First-principles data

Formula	Space group	Case	Theory	Remark	Result
AgInSe₂ (silver indium selenide)	R-3m	As_{In} defect, 1 in 7	DFT-PBEsol	-	electronic density of states near the Fermi level (within about 0.4 eV) 0.283 states/eV per atom
Ba₅Sr₄Ca₄ intermetallic	P-1	-	BEEF-vdW	-	electronic density of states near the Fermi level (within about 0.4 eV) 1.436 states/eV per atom
BaPt₄Pd₈ intermetallic	C2/m	Ptᵢ⁰ defect, 26-atom cell	DFT-PBEsol	-	electronic density of states near the Fermi level (within about 0.4 eV) 1.122 states/eV per atom
UNi2Al3	Cmmm	neutral Al vacancy (site 1 of 2), 36-atom cell	DFT-r2SCAN	-	electronic density of states near the Fermi level (within about 0.4 eV) 0.739 states/eV per atom; total magnetic moment per cell 0.001 μ_B; largest local magnetic moment (spin contribution) 2.165 μ_B
yttrium hafnium boride (YHfB₄)	P-3m1	-	DFT-r2SCAN	-	electronic density of states near the Fermi level (within about 0.4 eV) 0.213 states/eV per atom
CrGeO4	I41md	neutral Ge-on-Cr antisite, 36-atom cell	DFT-r2SCAN	-	electronic density of states near the Fermi level (within about 0.4 eV) 0.146 states/eV per atom; spin polarization near EF 98.81 %; total magnetic moment per cell 10 μ_B; largest local magnetic moment (spin contribution) 1.912 μ_B
cobalt gallium germanide (Co₄GaGe₃)	R3	Al_{Co} defect (next to 6 Co, 1 Ga and 6 Ge), 1 in 16	DFT-r2SCAN	doubtful	electronic density of states near the Fermi level (within about 0.4 eV) 0.410 states/eV per atom; spin polarization near EF -4.28 %; total magnetic moment per cell 2.198 μ_B; largest local magnetic moment (spin contribution) 0.605 μ_B
TiV₂ intermetallic	P6₃/mmc	-	r2SCAN+D3(BJ)	-	electronic density of states near the Fermi level (within about 0.4 eV) 1.816 states/eV per atom
B2 RhIn	-	Sb_{In} defect, 1 in 16	DFT-PBEsol	-	electronic density of states near the Fermi level (within about 0.4 eV) 0.574 states/eV per atom
niobium sulfide (Nb₂S)	C2/m	-	r2SCAN+SOC	-	electronic density of states near the Fermi level (within about 0.4 eV) 0.541 states/eV per atom
lanthanum iridium boride (LaIr₄B₄)	P4₂/n	V_{Ir}⁰ defect, 36-atom cell	DFT-PBEsol	-	electronic density of states near the Fermi level (within about 0.4 eV) 0.345 states/eV per atom
Y₂Pt₄InGa₃ intermetallic	P-4m2	V_{Pt}⁰ defect (site 3 of 3), 30-atom cell	DFT (LDA)	-	electronic density of states near the Fermi level (within about 0.4 eV) 0.512 states/eV per atom
La2Pd6B	P-3m1	-	vdW-DF-cx	-	electronic density of states near the Fermi level (within about 0.4 eV) 0.346 states/eV per atom
FeCo2Ni	P3m1	-	DFT-PBEsol	doubtful	electronic density of states near the Fermi level (within about 0.4 eV) 1.194 states/eV per atom; spin polarization near EF -29.91 %; largest local magnetic moment (spin contribution) 2.235 μ_B
TaWS₂Se₂	-	Sb_{Se} defect (next to 1 Ta and 2 W) in a sheet, 1 in 12	DFT (LDA)	-	electronic density of states near the Fermi level (within about 0.4 eV) 0.446 states/eV per atom
Mg₅IrPt₄ intermetallic	P4/mmm	V_{Ir}⁰ defect, 40-atom cell	DFT-r2SCAN	-	electronic density of states near the Fermi level (within about 0.4 eV) 0.289 states/eV per atom